Calculated properties

Calculations on the reaction NH3* + O* → NH2* + OH* on Al/Rh-terminated RhAl(110) with RPBE//rev-vdW-DF2 (remark: not checked against measurements) yield a surface reaction energy ΔE, each adsorbate in its own cell of 0.38 eV. Calculations on SiN(CH3)2* dissociation to N(CH3)2* + Si* at the Si-terminated CoSi2(111) surface with r2SCAN+rVV10//rev-vdW-DF2 (remark: not checked against measurements) yield a surface reaction energy ΔE, each adsorbate in its own cell of 0.14 eV. Calculations on the reaction MoCl5 → MoCl4* + Cl* at a full inhibitor layer of trichloro(propyl)silane (bound by Si(nPr)Cl3 → SiC3H7* + 3 Cl*; 1.3 per nm²), less one molecule per cell, on clean W(110) (1.48 nm² cell) with r2SCAN+rVV10 (remark: not checked against measurements; other bonds change too; the inhibitors move aside, over an unknown barrier) yield an energy of the adsorbed products relative to the separated reactants of -7.19 eV. Calculations on the etch step *NbOF + *F → NbOF2(g) (the Nb is an adatom, and takes F from the terrace) on (110) surface of niobium carrying 0.8 F per nm² on the terrace (1.23 nm² cell) with RPBE//r2SCAN+rVV10 (remark: not checked against measurements) yield a ΔE to the adsorbed final state, prior to desorption of 0.52 eV. With rev-vdW-DF2//r2SCAN+rVV10, we obtain for the reaction [C2H5O]* + Mo(PhEt)2 → [C2H5O]Mo(PhEt)* + PhEt (Mo(PhEt)2 = bis(ethylbenzene)molybdenum) at a full inhibitor layer of ethanol (bound by EtOH + OH* → C2H5O* + H2O; 5.4 per nm²), less one molecule per cell, on OH-terminated amorphous Al2O3 (7.2 OH nm⁻²) (1.11 nm² cell) (remark: not checked against measurements; one patch of a glass that a learned potential made; the separated products may be too high; the slab has a lower form) a reaction energy from the separated reactants to the separated products of 2.12 eV. With ωB97M-V//r2SCAN+rVV10, we obtain for the reaction MoCl5 → MoCl4* + Cl* at a full inhibitor layer of bis(dimethylamino)dimethylsilane (bound by SiMe2(NMe2)2 + H* → SiC4H12N* + C2H7N; 2.3 per nm²), less one molecule per cell, on hydroxylated monoclinic ZrO2(-111), with 4.5 bridging OH per nm² (1.33 nm² cell) (remark: not checked against measurements; in the adsorbed product the ligand only bridges to the surface; other bonds change too) an energy of the adsorbed products relative to the separated reactants of -3.78 eV. Calculations on the dissociation step *CH3C(CH)NCCHN → *CH3C(CH)NC + *HCN on the (100) facet of CoSi terminated by both Co and Si with rev-vdW-DF2 (remark: not checked against measurements) yield a surface reaction energy ΔE, each adsorbate in its own cell of 0.26 eV. With optB88-vdW//rev-vdW-DF2, we obtain for bond scission in adsorbed CH2C yielding CHC* + H* on the Si/Ti-terminated (131) plane of the C54 polymorph of TiSi2 (Miller indices for a < b < c) (remark: not checked against measurements) a surface reaction energy ΔE, each adsorbate in its own cell of 0.55 eV. Calculations on the reaction C2H6* → C2H5* + H* on Si-terminated tetragonal MoSi2(112) with rev-vdW-DF2 (remark: not checked against measurements) yield a surface reaction energy ΔE, each adsorbate in its own cell of -0.78 eV. With ωB97M-V//r2SCAN+rVV10, we obtain for the reaction BuSH → SBu* + H* (by S-H scission; BuSH = butanethiol) on hydroxylated hexagonal La2O3(0001), with 10.0 OH per nm² (1.20 nm² cell) (remark: not checked against measurements; the slab has a lower form; the surface has many forms, and lower ones may exist) an energy of the adsorbed products relative to the separated reactants of -1.21 eV. Calculations on *Ni(CH2CHCH2)2 + *H → *Ni(CH2CHCH2) + *CH3CHCH2 on the mixed Al/Ni-terminated NiAl(110) surface with RPBE//rev-vdW-DF2 (remark: this method puts whole depositions too far uphill) yield a surface reaction energy ΔE, each adsorbate in its own cell of -1.04 eV. With optB88-vdW//rev-vdW-DF2, we obtain for loss of one H atom from adsorbed CH2CC to the surface, forming CHCC* and H*, on Al-terminated CuAl2(001) (θ phase) (remark: not checked against measurements; the surface itself rearranges) a surface reaction energy ΔE, each adsorbate in its own cell of 0.54 eV. Calculations on the H-transfer step from adsorbed CH2CN to the Co(0001) surface, CH2CN* → CHCN* + H* with rev-vdW-DF2 (remark: not checked against measurements) yield a surface reaction energy ΔE, each adsorbate in its own cell of 0.15 eV. With rev-vdW-DF2, we obtain for dissociation of adsorbed SiHI into adsorbed SiH and an adsorbed I atom on Si-terminated IrSi(011) (axes b < a < c) (remark: not checked against measurements) a surface reaction energy ΔE, each adsorbate in its own cell of 0.10 eV. With RPBE//rev-vdW-DF2, we obtain for the reaction RuO(dmpd)* → Ru(dmpd)* + O* on Ru(0001) (dmpd: 2,4-dimethylpentadienyl) (remark: this method puts whole depositions too far uphill) a surface reaction energy ΔE, each adsorbate in its own cell of -0.47 eV. With RPBE//rev-vdW-DF2, we obtain for the reaction CH3NC(CH3)NCH* → CH2NC(CH3)NCH* + H* on Al/Co-terminated CoAl(110) (remark: not checked against measurements) a surface reaction energy ΔE, each adsorbate in its own cell of 0.22 eV.